methylated amorphous SiO$_{2}$ as a model for SiOCH, with 2.8 Si–CH$_{3}$ nm⁻² and 1.4 OH nm⁻², reaction O-H* + Hf(NMe2)4 → O-Hf(NMe2)3* + HNMe2 (Hf(NMe2)4 = tetrakis(dimethylamido)hafnium) at a full inhibitor layer of bis(dimethylamino)dimethylsilane (bound by SiMe2(NMe2)2 + H* → SiC4H12N* + C2H7N; 0.7 per nm²), cell footprint 1.45 nm²
functional: optB88-vdW//r2SCAN+rVV10
remark: not checked against measurements; one patch of a glass that a learned potential made; the slab may have a lower form; the top may be a constrained point on the way into the layer
ΔE$_{TS}$ (vs. separated reactants): -0.61 eV

gaseous InMe(NH3), name: ammine(methyl)indium
functional: ωB97M-V//ωB97X-D3(BJ)
remark: not checked against measurements
ionisation energy (vertical): 6.83 eV
ionization energy (adiabatic): 6.59 eV

amorphous InGaO_x (In/Ga = 1/2), Ga atom (bonded to 6 O; 3.82 Å from the defect) at an O vacancy holding one H (charge +1; as H on metal; the missing O was bonded to 2 In and 1 Ga; nearest metals Ga at 1.9 Å, In at 2.2 Å, In at 2.4 Å, Ga at 3.0 Å and Ga at 3.4 Å)
functional: r²SCAN
remark: such values missed their lab check; a learned potential made the glass
⁷¹Ga NMR quadrupolar coupling parameter C_Q: -21.6 MHz
electric field gradient asymmetry parameter: 0.39

the gas-phase dissociative electron attachment e⁻ + HfClBr → HfCl⁻ + Br
functional: r2SCAN-D4//ωB97X-D3(BJ)
remark: not checked against measurements
reaction threshold energy from thermochemistry at 0 K: 4.14 eV

periclase (MgO), point defect $\mathrm{Br_{O}}$, charge +1, defect conc. 1E20 cm-3, w/o free-carrier scattering
functional: PBEsol (partly with r2SCAN force constants) + T-matrix and Boltzmann transport
remark: the same calculation in r2SCAN missed its lab check on dopants that give free carriers; the defect's scattering is probably a little low
phonon thermal conductivity at 300 K with defect-induced force-constant changes but no mass difference: 39.8 W/mK

acetic acid adsorbed on hydroxylated monoclinic ZrO2(-111), with 4.5 bridging OH per nm², coverage 0.75 per nm², reacted: split into C2H3O2 (on Zr) and H (on O), 1 O-H bond opened
functional: ωB97M-V//r2SCAN+rVV10
remark: not checked against measurements; other products may be lower
reactive adsorption energy from the gas (negative if exothermic): -1.78 eV

bare Cu(111), reaction HfCp(NMe2)3 → C11H22HfN3* + H* (by C-H scission; HfCp(NMe2)3 = (cyclopentadienyl)tris(dimethylamido)hafnium) at a full inhibitor layer of acetylacetone (enol) (bound by Hacac → C5H7O2* + ½ H2; 2.7 per nm²), 1.48 nm² cell, gas at 10 Pa
functional: transition-state theory on rev-vdW-DF2//r2SCAN+rVV10
remark: not checked against measurements; a product has no bond to the surface, and might desorb; assumes that the H is carried off; the inhibitors move aside, over an unknown barrier; with estimated vibrations
log₁₀ of the net reaction rate per surface site (s⁻¹) at 150 °C, side reactions ignored: -11.1
log₁₀ of the net reaction rate per surface site (s⁻¹) at 250 °C, side reactions ignored: -9.5
log₁₀ of the net reaction rate per surface site (s⁻¹) at 350 °C, side reactions ignored: -8.3

gaseous BMe2(NSi2H6), name: (disilylamino)dimethylborane
functional: ωB97X-D3(BJ)
B(center)–C(ligand) distance: 1.585 Å
B–N distance: 1.437 Å
C-B-C bond angle: 118 degrees
θ_C-B-N: 121 degrees

Zr(OH)$_{3}$⁺ formation from gas-phase ZrF(OH)$_{3}$ (e⁻ + ZrF(OH)$_{3}$ → Zr(OH)$_{3}$⁺ + F + 2e⁻)
functional: CCSD(T)//ωB97X-D3(BJ)
remark: not checked against measurements
reaction threshold energy from thermochemistry at 0 K: 13.10 eV

wet-etch step in which aqueous OH⁻ breaks the Si-N bond of the SiCN cluster model Si(OH)$_{3}$-N(CH$_{3}$)$_{2}$, explicit solvation by 3 further H2O, 1 mol dm⁻³ etchant, by an associative mechanism
functional: B3LYP-D4/C-PCM
remark: this method missed its lab check; ωB97M-V's Si-N barriers are far below those from measured etch rates
Gibbs free energy at 25 °C of the upper point relative to the lower point (points taken from the ωB97M-V barrier): 68.7 kJ/mol

bare Si(100), with buckled dimers (p(2×2)), reaction Hf(NEtMe)4 → Hf(NEtMe)3* + NEtMe* (dissociative adsorption), 1.18 nm² cell
functional: r2SCAN+rVV10
remark: not checked against measurements
adsorption energy before reaction (negative if bound): -4.19 eV
reaction energy relative to the separated reactants, product at the best site found: -4.13 eV

TaAs (I4$_{1}$md, no. 109)
functional: r²SCAN
remark: not checked against measurements
bulk Sharvin conductance per unit area in the [100] direction at 300 K: 0.0408 ×10¹⁵ S/m²

gaseous ReI5, name: rhenium pentaiodide
functional: ωB97M-V//ωB97X-D3(BJ)
remark: not checked against measurements; far from the other functionals; probably a little low, as the bonds to iodine come out too short
electron affinity (vertical): 3.46 eV

uncovered (110) face of tungsten, C atom (bonded to 3 H and C; one of 2 alike) of intact adsorbed 3-hexyne, coverage = 0.88/nm2
functional: PBEsol ΔSCF on r2SCAN+rVV10 geometries
remark: not checked against measurements
core-level C 1s binding-energy shift (relative to C bonded to 3 H and C in gaseous hexyne, after adding the adsorbate-free surface's work function): -0.92 eV

Ni_Pd in a penta-PdSe$_{2}$ single layer without substrate
functional: r2SCAN+rVV10 with spin–orbit coupling
remark: such values missed their lab check
(0/-1) CTL above the VBM: 1.92 eV
(0/-1) CTL below the CBM: -0.32 eV
charge-state transition energy E(0/-1) on the absolute vacuum scale: -3.68 eV

non-crystalline In–Ga–Zn oxide with [In]:[Ga]:[Zn] = 2:1:1, Zn atom (bonded to 4 O; 3.43 Å from the defect) at an O vacancy holding one H (charge -1; as H on metal; the missing O was bonded to 3 In and 1 Zn; nearest metals Zn at 1.8 Å, In at 2.2 Å, In at 2.7 Å, In at 2.8 Å and In at 3.4 Å)
functional: r²SCAN
remark: such values missed their lab check; a learned potential made the glass; it may ionize in a larger cell; metals trap two of the electrons, and in HSE06 such forms are almost never as stable as charge +1
C_Q(⁶⁷Zn): 24.9 MHz
electric field gradient asymmetry parameter: 0.52

low-density amorphous InGaZnO$_{4}$ (5.24 g/cm³), Zn atom (neighbours O at 1.98, 2.04, 2.09 and 2.14 Å; nearest metal Zn at 2.90 Å; 1.67 Å from the defect) at an O vacancy (charge +2; the missing O was bonded to 2 Ga and 1 Zn; nearest metals Zn at 1.7 Å, Ga at 2.6 Å, Ga at 2.8 Å, Ga at 3.6 Å and Ga at 3.7 Å)
functional: r2SCAN ΔSCF
remark: not checked against measurements; a learned potential made the glass; includes a lasting rearrangement of the glass; without the cell's charged background, about 0.2 eV higher per unit of positive charge
ΔBE(Zn 2p) relative to the Zn mean in the defect-free film: 0.84 eV

amorphous GaZnO_x (Ga/Zn = 1/2), O atom (bonded to 1 Ga and 3 Zn; to 4 Zn without the defect; 2.72 Å from the defect) at interstitial H (charge -1; as H on metal; nearest metals Zn at 1.6 Å, Zn at 1.8 Å, Zn at 2.8 Å, Zn at 3.2 Å and Ga at 3.3 Å)
functional: HSE06 on r2SCAN geometries
remark: such values missed their lab check; a learned potential made the glass; usually not the lowest form at this charge; includes a lasting rearrangement of the glass
¹⁷O quadrupole coupling constant (C_Q): 2.48 MHz

F2 adsorbed on amorphous Al2O3 with 7.2 OH per nm², coverage 0.90 per nm², reacted: split into 2 × F (on Al), 1 F-F bond opened
functional: ωB97M-V//r2SCAN+rVV10
remark: not checked against measurements; one small patch, and a learned potential made the glass; the surface is metastable, as it has a lower form; other products may be lower
reactive adsorption energy from the gas (negative if exothermic): -4.05 eV

Sc-substituted wurtzite GaN (41.7% cation-site substitution), (0001) film, equibiaxial strain +1%, one SQS realization (Ga$_{28}$Sc$_{20}$N$_{48}$), single polarization domain
functional: r2SCAN+rVV10
clamped-ion contribution to the piezoelectric constant e33: -0.79 C/m2
ion-relaxation contribution to e33: 3.22 C/m2
clamped-ion elastic constant C33: 326 GPa

reaction HF* + O* → OH* + F* on Rh(211)
functional: harmonic transition-state theory on r2SCAN+rVV10//rev-vdW-DF2
remark: the same calculation in rev-vdW-DF2 missed its lab check on barriers; a lower minimum lies just before the saddle; the slab's lower magnetic state isn't used
base-10 logarithm of the per-site forward rate constant in s⁻¹ at 200 °C and unit coverages: 12.9
base-10 logarithm of the per-site forward rate constant in s⁻¹ at 300 °C and unit coverages: 12.6
base-10 logarithm of the per-site forward rate constant in s⁻¹ at 400 °C and unit coverages: 12.3

surface reaction C$_{2}$H$_{2}$* + O* ⟶ CHC* + OH* on the Ir(211) slab
functional: optB88-vdW//rev-vdW-DF2
remark: the same calculation in rev-vdW-DF2 missed its lab check
reaction barrier referenced to the separately adsorbed reactants: 1.94 eV

the reaction cyclo[CH2CH2CH2CHCH]* → cyclo[CH2CH2CHCHCH]* + H* on Al/Co-terminated CoAl(110)
functional: harmonic transition-state theory on rev-vdW-DF2
remark: this method missed its lab check on barriers
lg(k$_{fwd}$/s⁻¹) at 200 °C: 9.1
lg(k$_{fwd}$/s⁻¹) at 300 °C: 9.8
lg(k$_{fwd}$/s⁻¹) at 400 °C: 10.4
common logarithm of the rate constant of the back reaction in s⁻¹ per site, at 300 °C and unit coverages: 6.7
common logarithm of the reaction probability per molecule striking the surface from the gas at 300 °C: 0.0

non-crystalline In–Ga–Zn oxide with [In]:[Ga]:[Zn] = 1:3:6, Zn atom (neighbours O at 1.97, 1.99, 2.00 and 2.03 Å; nearest metal Zn at 2.82 Å; 2.4 Å from the defect) at an O vacancy (charge +1; the missing O was bonded to 2 Ga and 1 Zn; nearest metals Ga at 1.1 Å, Ga at 2.1 Å, Zn at 2.4 Å, Zn at 3.1 Å and Zn at 3.6 Å)
functional: LAK on r2SCAN geometries
remark: not checked against measurements; a learned potential made the glass; the isotropic part lacks core polarization; this form is never the stable one in HSE06
⁶⁷Zn Fermi contact coupling constant: -7.2 MHz
smallest-magnitude principal value of the ⁶⁷Zn hyperfine tensor: -6.9 MHz
principal value of A(⁶⁷Zn) with the second-largest magnitude: -7.2 MHz
principal ⁶⁷Zn hyperfine coupling constant of largest magnitude: -7.4 MHz

Ti (P63/mmc), Fe on Ti's site at the I2 stacking fault on (0001)
functional: PBEsol on r2SCAN geometries
remark: not checked against measurements
ΔE$_{seg}$ (site adjacent to the fault plane, nearest position, negative = segregation favored): -0.132 eV

*HCOO → *CO$_{2}$ + *H over Ru(10$\bar{1}$5)
functional: optB88-vdW//rev-vdW-DF2
remark: the same calculation in rev-vdW-DF2 missed its lab check
activation energy (E$_{a}$) relative to the adsorbed reactant state: 1.22 eV

polar o-ZrO$_{2}$ with 6.25% of the cations replaced by Bi and 1.56% of the O sites left vacant as compensation, stress-free, one SQS (Zr$_{30}$Bi$_{2}$O$_{63}$), homogeneous switching, polar layers become spacers and spacers become polar
functional: r2SCAN+rVV10
remark: not checked against measurements
polarization switching barrier: 41.4 meV per formula unit
ΔE between final and initial polarization states, E$_{final}$ − E$_{initial}$, with dopants kept on their original sites: 26.3 meV per formula unit
spontaneous polarization P$_{s}$ (half the switched charge along c): 46.7 μC/cm²

beta-Si3N4 (P63/m), C on Si's site next to a vacancy of Si, charge -4, C1 symmetry, local vibrational mode: the 2nd highest of 2 found about its light atoms, in a phonon gap
functional: r²SCAN
remark: its lab check passed, but had no case like this; the structure may be metastable in r2SCAN; further local modes may be missing; may lie within the host's longitudinal optical band
harmonic frequency: 759 1/cm

water attack on Si(OH)$_{3}$-F with Si–F bond rupture in aqueous media, extra explicit H2O: 3, medium: pure water, mechanism: associative
functional: DLPNO-CCSD(T)/CBS//B3LYP-D4 plus ωB97M-V/SMD solvation
remark: this method missed its lab check
Gibbs free energy barrier at 25 °C (largest rise from the reactants or any preceding minimum): 88.1 kJ/mol
log10 k (Eyring, per bond, k in s⁻¹, 25 °C, pure water): -2.6

gas-phase reaction Si(SH)4 → Si(SH)3 + SH
functional: r2SCAN-D4//PBE0-D3(BJ)
remark: not checked against measurements
bond dissociation enthalpy at 298 K: 344.0 kJ/mol

non-crystalline In–Ga–Zn oxide with [In]:[Ga]:[Zn] = 1:2:1, O atom (bonded to 1 In, 1 Ga and 2 Zn at 1.91 to 2.25 Å), quenched structure 1, no defects
functional: r2SCAN with semicore states
remark: such values missed their lab check; a learned potential made the glass
¹⁷O quadrupole coupling constant (C_Q): 2.00 MHz

P42/nmc tetragonal HfO$_{2}$, Al on 6.25% of cation sites, compensating O vacancies on 1.56% of O sites, in-plane lattice fixed to the polar phase's (111) plane at +1% biaxial strain, most stable orientation of this phase, one Hf$_{30}$Al$_{2}$O$_{63}$ special quasirandom structure
functional: r2SCAN+rVV10
remark: the tetragonal cell is distorted, and is tetragonal only on average
mean q$_{B}$(Al): 2.58 e
mean q$_{B}$(Hf): 2.73 e
mean q$_{B}$(O): -1.38 e